Calculated properties

r2SCAN ΔSCF on r2SCAN+rVV10 geometries predicts that a surface O atom (bonded to 2 Hf, and to Al of the adsorbate; level with the adsorbate-free surface's top heavy atom) beside intact adsorbed AlMe3 on bare monoclinic HfO2(001) (coverage 0.95 per nm²) (remark: its lab check passed, but had no case like this; the surface is metastable, as it has a lower form; at best metastable, as a reacted form is lower) has a core-level O 1s binding energy (from the vacuum level of the adsorbate-free surface, calibrated to one measured line) of 535.94 eV, a core-level O 1s binding-energy shift (relative to the substrate's own line) of -0.10 eV, an initial-state part of the O 1s shift (relative to the substrate's own line) of -0.40 eV and a final-state (screening) part of the O 1s shift (relative to the substrate's own line) of 0.30 eV.
PBEsol ΔSCF on r2SCAN+rVV10 geometries predicts that an O atom (bonded to H and S; donating an H bond to O) of intact adsorbed MeSO3H on OH-terminated m-ZrO2(-111) (4.5 bridging OH nm⁻²) (at a coverage of 0.75/nm²) (remark: its lab check passed, but had no case like this; at best metastable, as a reacted form is lower; a bond of the surface opens) has a core-level O 1s binding energy (from the vacuum level of the adsorbate-free surface, calibrated to one measured line) of 537.79 eV and a core-level O 1s binding-energy shift (relative to the substrate's own line) of 2.97 eV.
PBEsol ΔSCF on r2SCAN+rVV10 geometries predicts that a surface O atom (bonded to Si, and to Sb of the adsorbate; 0.3 Å below the adsorbate-free surface's top heavy atom) beside the adsorbed product of the step O-SbCl2* + H2S → O-SbCl(SH)* + HCl (earlier: SbCl3 binds at O-H and loses Cl as HCl) on α-cristobalite SiO2(101) slab with single (Q3) silanols at a coverage of 4.9 nm⁻² (at a coverage of 0.61/nm²) (remark: its lab check passed, but had no case like this; the product may have lower forms; less sure, as electrons probably drifted into a level that the hole pulls down) has a core-level O 1s binding energy (from the vacuum level of the adsorbate-free surface, calibrated to one measured line) of 537.06 eV and a core-level O 1s binding-energy shift (relative to the substrate's own line) of -0.88 eV.
HSE06 ΔSCF on r2SCAN+rVV10 geometries predicts that a surface O atom (bonded to Al, and to W of the adsorbate; 0.7 Å above the adsorbate-free surface's top heavy atom) beside the adsorbed product of the step O-H* + WCl5 → O-WCl4* + HCl on hydroxyl-covered (0001) face of alpha-Al2O3 bearing 15.3 bridged OH groups per square nanometre (at a coverage of 0.73/nm²) (remark: its lab check passed, but had no case like this; the product may have lower forms) has a core-level O 1s binding energy (from the vacuum level of the adsorbate-free surface, calibrated to one measured line) of 536.25 eV and a core-level O 1s binding-energy shift (relative to the substrate's own line) of 2.09 eV.